Calculated properties

Compound	Case	Method	Remark	Result
surface reaction CH3NH_ads → CH2NH_ads + H_ads on single-crystal Pt(111)	-	RPBE//rev-vdW-DF2	-	activation energy (E_a) relative to the adsorbed reactant state 0.62 eV
a-In-Ga-O (In:Ga = 2:1) containing an O_i defect	site-averaged value	HISS	a learned potential made the glass; not checked against measurements; it may sooner change its charge at most sites; a lower hop is often missed	lowest single-hop barrier (charge 0, the O-O bond passes to another pair of O) 1.74 eV